DFT results

HSE12 gives the point defect Ge_{Al} in Ag₇Al [#225] (1 in every 4 substituted) a density of states within about 0.4 eV of the Fermi level of 0.188 states/eV per atom.

r2SCAN gives the point defect V_{Pd}⁰ (site 2 of 5) in ZrTi₃Pd₁₂ [#123] (supercell size: 32 atoms) a density of states within about 0.4 eV of the Fermi level of 0.777 states/eV per atom.

HSE06 gives the point defect Asᵢ⁰ in Y₂ScAs₂ [#127] (supercell size: 30 atoms) a density of states within about 0.4 eV of the Fermi level of 0.478 states/eV per atom.

PBEsol gives the point defect Ta_{Nb} (site 2 of 2) in Ti₅Nb₃CN₇ [#8] (1 in every 6 substituted) a density of states within about 0.4 eV of the Fermi level of 0.403 states/eV per atom.